Calculated properties

[SevenNet-l3i5 (machine-learned potential)] BaSr2AlO4F (space group I4/mcm), -0.8% biaxial strain in the (110) plane: strain energy = 1.131 meV atom⁻¹, average of the two in-plane principal stresses (tension taken as positive) = -1.499 GPa
[PET-OMat-S (machine-learned potential)] C₂CrN₂W₃ (space group P3m1): mean atomic volume = 9.9 Å³/atom
[HSE] AuCs₅O₂Te (space group P4/mmm), uniaxial strain ∥ [001]: +1.5%, transverse dimensions constant: reflectance (589 nm) = 10.53 %, optical constant n at 589 nm = 1.960, optical extinction coefficient at a wavelength of 589 nm = 0.000, optical constant n at 193 nm = 1.523, optical extinction coefficient at a wavelength of 193 nm = 0.566
[PBEsol+D3] BaCaHgP₂ (barium calcium mercury phosphide) (space group Cmc2₁) (remark: doubtful: it includes the strain energy of another functional's geometry): ΔHf = -1.00 eV/atom
[r²SCAN] Sc-Mn-Ga compound ScMn₂Ga₅ (space group I4/mmm), collinear AFM, moments changing sign from one (101) plane to the next: net magnetic moment μ = 0.00 μ_B/atom
[rev-vdW-DF2] Bi₃InSe₆ (bismuth indium selenide) (space group R3̄m), ordering with R3̄m symmetry, 0% of pairs unlike: ΔHf = -0.41 eV/atom
[r²SCAN+rVV10] CoZr₄N₅ (cobalt zirconium nitride) (space group I4/m), collinear AFM, moments changing sign from one (110) plane to the next: computed energy gap = 0.00 eV
[r²SCAN] Ca₄ZnO₅ (calcium zinc oxide) (space group I4): ΔHf = -2.87 eV/atom